Calculated properties

transition-state theory on r²SCAN+rVV10 run on pristine TiN(100), reaction Ru(EtCp)(dmpd) → Ru(EtCp)* + dmpd* (Ru(EtCp)(dmpd) = (2,4-dimethylpentadienyl)(ethylcyclopentadienyl)ruthenium) at a full inhibitor layer of aniline (bound by aniline → C6H6N* + ½ H2; 4.5 per nm²), less one molecule per cell,, at a gas pressure of 10 Pa, in a 1.78 nm² simulation cell (remark: not checked against measurements; a structure isn't fully relaxed; from a constrained structure, not a true saddle; the inhibitors move aside, over an unknown barrier; with estimated vibrations) finished: log10 of the reaction probability per collision (250 °C) = -40.3
transition-state theory on r²SCAN+rVV10 run on bare W(110) surface, reaction Hf(NO3)4 → HfN4O12* (with its ring open) at a full inhibitor layer of butanethiol (bound by BuSH → C4H9* + S* + ½ H2; 2.7 per nm²), at a gas pressure of 10 Pa, in a 1.48 nm² simulation cell (remark: not checked against measurements; an upper limit; with estimated vibrations) finished: log10 of the reaction probability per collision (250 °C) = 0.0
transition-state theory with Eckart tunneling on ωB97M-V//ωB97X-D3(BJ) run on gas-phase oxygen atom transfer reaction MoO2I2 + CO → MoOI2 + CO2 (remark: this method missed its lab check on rates; needs a change of spin, so may be far slower) finished: log10 of the reaction probability per collision (100 °C, singlet path, high-pressure limit) = -22.4, log10 of the reaction probability per collision (200 °C, singlet path, high-pressure limit) = -18.6, log10 of the reaction probability per collision (300 °C, singlet path, high-pressure limit) = -16.2, log10 of the reaction probability per collision (400 °C, singlet path, high-pressure limit) = -14.4
transition-state theory on HSE06-D3(BJ)//r²SCAN+rVV10 run on non-crystalline SiO2 with 4.1 surface OH groups per square nanometer, reaction O-H* + MoCl5 → O-MoCl4* + HCl at a full inhibitor layer of tris(dimethylamino)(methyl)silane (bound by SiMe(NMe2)3 + H* → SiC5H15N2* + C2H7N; 1.4 per nm²), at a gas pressure of 10 Pa, in a 1.45 nm² simulation cell (remark: not checked against measurements; from a constrained structure, not a true saddle; one patch of a glass that a learned potential made; the slab has a lower form; with estimated vibrations) finished: log10 of the reaction probability per collision (400 °C) = -4.0
transition-state theory on ωB97M-V//r²SCAN+rVV10 run on hydroxylated monoclinic ZrO2(-111), with 4.5 bridging OH per nm², reaction O-H* + Zr(NMe2)4 → O-Zr(NMe2)3* + HNMe2 (Zr(NMe2)4 = tetrakis(dimethylamido)zirconium) at a full inhibitor layer of (dimethylamino)trimethylsilane (bound by SiMe3(NMe2) + H* → SiC3H9* + C2H7N; 3.0 per nm²), 1.33 nm² cell, gas at 10 Pa (remark: not checked against measurements; a higher saddle may lie on the way; no saddle was found; the products lie above the transition state; with estimated vibrations) finished: log10 of the reaction probability per collision (250 °C) = -37.0
transition-state theory on optB88-vdW//r²SCAN+rVV10 run on bare Mo(110) surface, reaction MoCl5 → MoCl4* + Cl* at a full inhibitor layer of 1-hexene (bound by BuCHCH2 → C6H11* + ½ H2; 0.7 per nm²), at a gas pressure of 10 Pa, in a 1.54 nm² simulation cell (remark: not checked against measurements; an upper limit; with estimated vibrations) finished: log10 of the reaction probability per collision (400 °C) = 0.0
transition-state theory on HSE06-D3(BJ)//r²SCAN+rVV10 run on amorphous Si3N4 with 4.3×10¹⁴ cm⁻² NH2 and 4.3×10¹⁴ cm⁻² NH, reaction [C6H5S]* + Ru(tmm)(CO)3 → [C6H5S]Ru(tmm)(CO)2* + CO (Ru(tmm)(CO)3 = tricarbonyl(trimethylenemethane)ruthenium) at a full inhibitor layer of benzenethiol (bound by PhSH + NH2* → C6H5S* + NH3; 3.4 per nm²), less one molecule per cell,, at a gas pressure of 10 Pa, in a 1.16 nm² simulation cell (remark: not checked against measurements; its edge-sharing tetrahedra may be unusually reactive; no saddle was found; one patch of a glass that a learned potential made; the products lie above the transition state; the slab has a lower form; with estimated vibrations) finished: log10 of the reaction probability per collision (250 °C) = -19.3
transition-state theory on rev-vdW-DF2//r²SCAN+rVV10 run on amorphous MoO3 with 4.1 OH/nm² (model of the native oxide on Mo), reaction OH* + BuPO3H2 → O2P(OH)Bu* + H2O (BuPO3H2 = butylphosphonic acid), at a gas pressure of 10 Pa, in a 1.46 nm² simulation cell (remark: this method missed its lab check on sticking probabilities; a higher saddle may lie on the way; no saddle was found; one patch of a glass that a learned potential made; the path is probably at a poor site) finished: log10 of the reaction probability per collision (250 °C) = -2.4